Computed values

| Formula | Space group | Theory | Remark | Result |
|---|---|---|---|---|
| N1 W2 | I4$_1$/amd | r²SCAN | not checked against measurements | bulk ballistic conductance per area at 300 K (along [1-1-1]) 0.817 ×10¹⁵ S/m² |
| AuAl2 | Fm-3m | PBEsol on rescaled r2SCAN geometries | not checked against measurements | bulk ballistic conductance per area at 300 K (along [1-10]) 0.717 ×10¹⁵ S/m² |
| Ta2N | P-3m1 | RPBE on rescaled r2SCAN geometries | not checked against measurements | bulk ballistic conductance per area at 300 K (along [1-210]) 0.679 ×10¹⁵ S/m² |
| Al3 Cu2 | P$\bar{3}$m1 | PBEsol on rescaled r2SCAN geometries | not checked against measurements | bulk ballistic conductance per area at 300 K (along [11-20]) 0.580 ×10¹⁵ S/m² |
| Al3 Ir1 | P6$_3$/mmc | r²SCAN | not checked against measurements | bulk ballistic conductance per area at 300 K (along [1-210]) 0.235 ×10¹⁵ S/m² |